DFT results

CoNiCu, (100) thin film, approximately 12 Å in thickness, {0001}-oriented in the parent hexagonal frame, iridium in place of the outermost cobalt | PBEsol | magnetic moment 0.43 μB per atom
(110) CoPd2Ni surface (Pmmm), 8.5 Å thick | r²SCAN | magnetic moment 0.90 μB per atom
Co (Fm-3m), (311) surface, 13.8 Å film | PBEsol | magnetic moment 1.70 μB per atom
(11-20) LiCrSSe surface (R3m), 5.4 Å thick | PBE | magnetic moment 0.75 μB per atom